Computed values

Calculations on an O atom (bonded to 2 In and 2 Ga; 2.63 Å from the defect) at an O vacancy (charge +2; the missing O was bonded to 2 In and 1 Ga; nearest metals Ga at 2.0 Å, In at 2.0 Å, In at 2.5 Å, In at 3.4 Å and In at 3.4 Å) in amorphous In-Ga oxide (In:Ga = 2:1) with LAK on r2SCAN geometries (remark: such values missed their lab check; a learned potential made the glass) yield a C_Q (e²qQ/h) of ¹⁷O of 1.65 MHz.

Calculations on the Pt interstitial (Pt_i) in In3AlAs4 (space group P-43m, cubic) (an ordered alloy) with DD-RSH-CAM (remark: a lower state may be missing; spin-orbit coupling matters here, and is left out; less sure for a partly filled d or f shell; this method missed its lab check) yield a trap level Et − Ev (+1/0) of 0.29 eV and a trap depth Ec − Et (+1/0) of 0.86 eV.